hydroxyl-covered monoclinic HfO2(001) with a bridging OH density of 7.6 × 10¹⁴ cm⁻², Hf atom (in C6H18HfN3; bonded to 3 N, and to 3 O of the surface) of the adsorbed product of the step O-H* + Hf(NMe2)4 → O-Hf(NMe2)3* + HNMe2, coverage = 0.95/nm2 by HSE06 ΔSCF on r2SCAN+rVV10 geometries (remark: its lab check passed, but had no case like this; the product may have lower forms; less sure for a transition metal in a compound) → Hf 4f7/2 relative binding energy (substrate line set to zero) -0.82 eV